Simulation summary

Q: What does r2SCAN on HSE06 geometries give for a Mn–F defect pair (Mn_Ga–F_i) in GaN (charge 0, spin 3/2, about Cs symmetry, nucleus: Ga with 4 N at 1.93 to 1.96 Å, 3.19 Å from the atom with the most spin, mean of 2 alike)?
A: The ⁶⁹Ga quadrupolar coupling constant CQ is 6.74 MHz and the atomic spin population (Voronoi partitioning) is 0.004 electrons.

Task: estimate the DD-r2SCAN result for a B–vacancy defect pair (B_Al–V_N) in AlN (net spin moment: 0 μB for charge +3, 1 μB for charge +2) (remark: such values missed their lab check).
Answer: Eem for electron capture at q = +3 (vertical, if radiative) 3.49 eV, vertical photoionization energy for electron emission from charge state +2 6.21 eV, vertical emission energy for radiative hole capture at charge state +2 0.44 eV and vertical optical ionization energy, hole to the valence band, initial charge state +3 3.16 eV

Task: estimate the r²SCAN result for vacancy-assisted Fe migration in cubic ZrC in Fm-3m, No. 225 (occupying the C lattice site, associated with a missing C atom).
Answer: magnetic moment of Fe in the lowest-energy state 2.39 Bohr magnetons, relaxation volume Ω_rel of the lowest-energy state 12.9 Å3 and shortest Fe–Zr interatomic distance in the most stable configuration 2.46 angstrom

Q: What does RPBE give for Mg at the Σ7 (321)[-111] symmetric tilt grain boundary in fcc Ir (one solute atom per 0.83 nm²) (remark: only its sign in r2SCAN was checked against measurements)?
A: The Rice-Wang ΔW_sep per solute, most favorable free-surface site on either side of the fracture (< 0 embrittling) is -1.25 eV.

Q: What does r2SCAN+rVV10 give for interstitial Ag in ZnTe in F-43m?
A: The Bader charge of the Ag atom in charge state +1 is 0.22 e.

Q: What does ωB97X-D3(BJ) give for the gas-phase ligand-exchange TS for AlF3 + SiCl(CH3)3 → AlClF2 + SiF(CH3)3 (on the singlet surface)?
A: The length of the developing silicon–fluorine bond is 2.02 angstrom and the Mayer bond index for the forming Si-F bond is 0.40.

Task: estimate the r²SCAN result for interstitial O near the interface of SiO2 on Si(110) (3.2 Å into the amorphous SiO2 from interface 1, bonded to 2 Si at charge 0, bonded to 1 H + 1 Si at charge -2) (remark: one site in one model; one charge is only metastable; its rebonding leaves an atom further out short of a bond; the defect moves or rebonds away from this site; not converged with the cell's size; the same calculation in HSE06 missed its lab check).
Answer: Et − Ev (0/-2), Si 1.23 eV and Et − Ev (-1/-2), Si 0.98 eV

Task: estimate the r2SCAN on r2SCAN+rVV10 geometries result for intact adsorbed AlMe2Cl on α-quartz SiO2(10-10) with 7.6 vicinal silanols per nm² (coverage 0.76 per nm²).
Answer: adsorbate-induced VL shift vs. the surface before adsorption 0.34 eV

Task: estimate the LDA on r2SCAN+rVV10 geometries result for a short-circuited Mo(110)/HfO2(001)/Mo(110) capacitor with a polar Pca2_1 film (8 cation planes thick, bcc Mo strained to fit the film, abrupt single-domain model, polarization counted from cubic fluorite, with 1/2 O added for each outermost cation at its top interface, at the bottom electrode) (remark: the same calculation in r2SCAN+rVV10 missed its lab check; includes any change in the interface's bonding).
Answer: change in electron Schottky barrier height on polarization reversal (P away from minus toward the electrode) -0.51 eV

Task: estimate the rev-vdW-DF2 result for SiH3SiH2SiH2/Mo3Si(110) (Si-terminated, Si precoverage 8.9 nm⁻²) (in-plane cell area 1.35 nm²) (remark: this method missed its lab check on clean surfaces; an adsorbate has partly split).
Answer: shift in adsorption energy vs. the clean surface (positive if weaker) 1.02 eV

Task: estimate the rev-vdW-DF2 result for Al(CH3O)Cl on Al-terminated D0₂₃-ZrAl3(110).
Answer: intramolecular Al–Cl bond length of the adsorbed species 2.15 angstrom

Task: estimate the PBE0-D3(BJ)/SMD//B3LYP-D4 result for H3O⁺-assisted cleavage of the Ga–N bond by HF in water for the Ga(OH)2(H2O)-NHGa(OH)2(H2O) cluster model of GaN (pathway with the new ligand coordinating to the metal first, 3 additional explicit waters, preformed etchant complex at 1 mol/L) (remark: this method missed its lab check; the change with temperature is unreliable; rough, as its top isn't a saddle; the metal has fewer neighbors than in many solids, so may react far more easily than its film; the metal may hold too few waters; ωB97M-V's barriers on metals are below measured ones; forms with a further bridge, which can be much lower, were left out).
Answer: log10 of the per-bond transition state theory rate in s⁻¹ at 80 °C with 1 M preformed etchant complex 3.5

Q: What does HSE06 give for an O vacancy–N complex near the amorphous Al2O3/bixbyite In2O3(001) interface (at a depth of 7.3 Å from interface 1 in bixbyite In2O3) (remark: one site in one model; the defect moves or rebonds away from this site; this method missed its lab check)?
A: The isotropic 14N hyperfine splitting constant of the atom bearing the most spin density, in the +4 charge state is 44.3 MHz.

Q: What does HSE06 on r2SCAN geometries give for a Zn atom (bonded to 4 O; 3.74 Å from the defect) at interstitial H (charge +1; as a hydroxyl; nearest metals Ga at 2.4 Å, Zn at 2.5 Å, Ga at 2.6 Å, Ga at 3.0 Å and Ga at 3.1 Å) in non-crystalline Ga-Zn oxide of metal composition Ga:Zn = 2:1 (remark: such values missed their lab check; a learned potential made the glass; the sign means little, as η is near 1)?
A: The ⁶⁷Zn C_Q is 11.2 MHz.

Task: estimate the RPBE result for a 2-atom Re cluster on bare C54-TiSi2(001) (lowest form found, unreacted with the surface) (remark: the same calculation in r2SCAN+rVV10 missed its lab check; rests on an intact structure that is metastable against reacting with the surface; the thin slab distorts; the surface is metastable, as it has a lower form).
Answer: Eb/n relative to isolated adatoms (positive = attractive) 0.33 eV, dissociation energy for loss of one atom as an isolated adatom 0.67 eV, energy per atom above the bulk-metal reference 1.72 eV and Eb/n relative to isolated gas-phase atoms (positive = bound) 5.32 eV

Q: What does rev-vdW-DF2 give for an ordered monolayer of the phosphonic acid C4H11O3P (R-PO(OH)2 → RPO3H* + ½ H2, R = butyl) on unmodified niobium (110) (packing density 5.21 molecules/nm², 2 per supercell) (remark: this kind of calculation missed its lab check)?
A: The z_max(molecules) − z_max(uncoated surface), excluding H atoms is 8.0 angstrom.

Task: estimate the r²SCAN result for InAs (space group F-43m) doped with 5.6×10²⁰ cm⁻³ Al occupying 3.12% of the In sublattice (regular array of uncharged dopant atoms, r2SCAN+rVV10-optimized cell of the undoped host, spin-orbit effects omitted) (remark: not checked against measurements).
Answer: electron–dopant scattering potential (rms matrix element × cell volume) for states 0.90 Å⁻¹ apart and 1.27 eV from the band edge 38 eV Å³

Q: What does CCSD(T)//ωB97X-D3(BJ) give for the gas-phase ion-pair formation e⁻ + Fe(acac) → Fe⁺ + acac⁻ + e⁻ (acac: acetylacetonato) (remark: not checked against measurements; a ground state's spin is unsure)?
A: The 0 K thermochemical limit for the reaction is 8.69 eV.

Q: What does RPBE on r2SCAN geometries give for Ir migration by the vacancy mechanism in TaN in P-6m2 (on Ta's site, paired with a vacancy of Ta) (remark: the same calculation in r2SCAN missed its lab check; may not be converged with the cell's size)?
A: The extrinsic diffusion activation energy (fixed vacancy concentration) is 2.10 eV.

Task: estimate the HSE06 on r2SCAN geometries result for a Zn atom (bonded to 4 O; 2.88 Å from the defect) at interstitial H (charge -1; as H on metal; nearest metals Zn at 1.6 Å, Zn at 1.8 Å, Zn at 2.9 Å, In at 3.3 Å and Ga at 3.5 Å) in amorphous In-Ga-Zn-O (In:Ga:Zn = 1:2:1) (remark: such values missed their lab check; a learned potential made the glass; usually not the lowest form at this charge; includes a lasting rearrangement of the glass; the sign means little, as η is near 1).
Answer: ⁶⁷Zn C_Q 21.3 MHz

Task: estimate the rev-vdW-DF2 on r2SCAN+rVV10 geometries result for the reaction Ca-O + H2 → Ca-H + H-O of one molecule with one Ca-O bond in amorphous-phase CaMgSi2O6 (one site picked for a low TS, d(Ca–O) = 2.31 Å, CN(attacked Ca) = 6 O, CN(leaving O) = 1 Si + 2 Ca, angles to the bond at O = 108°, 132°) (remark: not checked against measurements; a learned potential made the glass; the search is unsure in glasses with a metal).
Answer: encounter complex energy relative to the infinitely separated molecule and glass 0.05 eV

Q: What does HSE06-D3(BJ)//r2SCAN+rVV10 give for the etch step (*N)2(*NH)SiF + HF(g) + NH3(g) → (*N)(*NH)SiF2 + *NH + NH3(g) (HF breaking the Si-N back bond (to *N), with NH3 as the proton's relay) on β-Si3N4(0001) surface with 6.0 OH groups and 6.0 NH groups per nm² (simulation cell of 1.50 nm²) (remark: r2SCAN+rVV10 missed its lab check on barriers; a proton is already shared or passed in the adsorbed state; the surface is metastable, as it has a lower form)?
A: The energy barrier from the adsorbed reactants to the transition state is 1.22 eV.

Task: estimate the r²SCAN result for cleavage through a sheet of O on Si sites in the (001) plane of MoSi2 in I4/mmm (C11b structure, 2.44 O per nm² or 1 per 4 primitive cells of the plane, neutral cell, cut between atomic planes 1.33 Å apart, with Si outermost on both sides) (remark: not checked against measurements).
Answer: rigid ΔW_sep per O atom (doped minus pure crystal) -2.21 eV, σ_max of the rigid traction–separation curve 29.9 GPa and relative change in cohesive strength (peak traction) vs. the pure crystal -15.4 %

Task: estimate the rev-vdW-DF2 result for Si3H8 adsorbed on Co/Si-terminated CoSi(100) precovered with 13.7 Si per nm² (1.17 nm² cell).
Answer: net atoms-in-molecules (AIM) charge of the adsorbate -0.06 e, adsorption-induced work function change 0.00 eV and top harmonic vibrational frequency of the adsorbed species 2150 1/cm

Q: What does HSE06 at r2SCAN's lattice give for a Ga–O defect pair (Ga_As–O_As) in GaAs (charge +1, C1 symmetry, local vibrational mode: the 2nd highest of 2) (remark: the ground state's spin is unsure; the cell may be too small)?
A: The harmonic frequency calculated in the 64-atom host supercell with one k-point is 406 1/cm.

Task: estimate the ωB97M-V//r2SCAN+rVV10 result for the reaction AgI* → Ag vacancy + AgI(g) at a top Ag atom (originally bonded to 4 Cl) on AgCl(100) surface (surface area of 1.81 nm² per cell) (remark: not checked against measurements; the whole slab distorted, so it may not be the real surface).
Answer: etch product desorption energy 3.19 eV

Q: What does r2SCAN+rVV10//rev-vdW-DF2 give for RuO* → Ru* + O* on the Al,Ru-terminated (110) face of RuAl (remark: this method puts whole depositions too far uphill; the slab's lower magnetic state isn't used)?
A: The ΔrE for separately adsorbed species is -0.72 eV.

Task: estimate the transition-state theory on rev-vdW-DF2//r2SCAN+rVV10 result for the reaction SbH* → Sb* + H* (decomposition of an adsorbed fragment; the group's H moves to a surface Ge atom that is three or more bonds from its site) bridging neighbouring atoms of two dimers in one row (Ge and Ge) on Ge(001)-(2×1), bare except at the reaction site (A = 2.56 nm² per surface cell) (remark: r2SCAN+rVV10 missed its lab check on barriers).
Answer: log10 of the rate constant in s⁻¹ at 300 °C 5.2, log10 of the rate constant in s⁻¹ at 400 °C 6.4 and log10 of the rate constant in s⁻¹ at 500 °C 7.4

Q: What does LAK on r2SCAN geometries give for an O atom (bonded to 3 In at 2.07 to 2.16 Å) in amorphous In2O3 (defect-free, quenched sample 7) (remark: such values missed their lab check; a learned potential made the glass)?
A: The ¹⁷O quadrupolar coupling constant C_Q is 4.79 MHz.

Q: What does HSE06 give for a Li–N defect pair (Li_Mg–N_O) in MgO (charge -1, spin 1/2, about C4v symmetry, nucleus: O with 6 Mg at 2.09 to 2.15 Å, 2.97 Å from the atom with the most spin, mean of 4 alike)?
A: The principal component of A(¹⁷O) with the smallest absolute value is -1.73 MHz, the principal component of A(¹⁷O) with the second-largest magnitude is -1.73 MHz, the ¹⁷O principal hyperfine coupling constant (largest in magnitude) is -10.7 MHz and the core-polarisation term of the isotropic ¹⁷O HFCC is 2.21 MHz.

Q: What does GGA-PBEsol give for the band of the O-H stretch of weakly hydrogen-bonded OH bonded to two Hf (the higher in wavenumber of 2 such; 2 modes per cell) at the reacting site after the step O-H* + HfCl4 → O-HfCl3* + HCl on amorphous HfO2 surface model (OH coverage = 6.7 nm⁻²) (in-plane cell area of 1.2 nm²) (remark: not checked against measurements; one small patch, and a learned potential made the glass; the product may have lower forms)?
A: The IR intensity per cell from the dynamic dipole normal to the surface is 49 km/mol.

Q: What does TASK on r2SCAN geometries give for the P6₃mc phase of InN with 1.39% of its nitrogen atoms replaced by tellurium (4.5×10²⁰ cm⁻³) (regularly spaced neutral dopants, constrained to the pristine r2SCAN cell, no SO coupling) (remark: not checked against measurements)?
A: The electron–dopant scattering potential (rms matrix element × cell volume) for states 0.37 Å⁻¹ apart and 0.90 eV from the band edge is 56 eV Å³.